With DFT (r2SCAN), we obtain for a neutral vacancy on the hafnium sublattice (site 1 of 2) in Hf4Nb2Al3C3 [C2/c] (24-atom simulation cell) a mean radial shift ⟨Δr⟩ of the defect's first neighbours (negative if inward) of 0.070 Å and a maximum change in position of a host atom of 0.622 Å.